First-principles data

When monoclinic K3RbPd2O4 [Cm] is calculated with r2SCAN, the mean bond length at the Rb site for 17-fold coordination is 3.214 Å and the mean bond length at the K site for 17-fold coordination is 3.207 Å.